bilayer of GaSe-type Ga2SeTe (Se-Ga-Ga-Te from the bottom) on ZrSe2 in AbC BccB stacking, stacking written from the bottom layer up, anion sites capitalized, lattice mismatch fully accommodated by strain; DFT (LDA) (remark: not checked against measurements; rough, as the gap is nearly or fully closed); valence band maximum relative to the vacuum above: -4.880 eV; conduction band minimum relative to the vacuum above: -4.869 eV